r2SCAN ΔSCF predicts that the (Sb_Si–B_Si) defect complex in zincblende Si0.5Ge0.5 (F-43m) (an ordered alloy, charge 0, atom: Sb with 4 Ge at 2.61 to 2.64 Å, part of the defect) (remark: such values missed their lab check, which had only other elements; one k-point can split like atoms by about 0.3 eV) has a Sb 3d core-level binding energy shift relative to substitutional Sb on the Si site in charge state +1 of -0.32 eV, an initial-state contribution to the Sb 3d core-level shift relative to substitutional Sb on the Si site in charge state +1 of -0.32 eV and a final-state screening term in ΔEB(Sb 3d) relative to Sb_Si(q = +1) of 0.00 eV.
PBEsol ΔSCF on r2SCAN geometries predicts that Pt on Si's site next to Sb on Si's site in diamond cubic Si (Fd-3m) (charge -1, atom: Sb with 3 Si at 2.53 to 2.54 Å and 1 Pt at 2.55 Å, part of the defect) (remark: such values missed their lab check, which had only other elements; the ground state's spin is unsure; one k-point can split like atoms by about 0.3 eV) has a Sb 3d core-level binding energy shift relative to substitutional Sb on the Si site in charge state +1 of -1.16 eV.